Computed values

compound, space group, method, remark, mixing energy relative to LiNbO₃ and NaNbO₃ in the C2/c structure [meV per atom]
NaLi₃Nb₄O₁₂ (sodium lithium niobium oxide), C2, PBEsol, doubtful: the cell and its end members may not have kept one structure, -10.98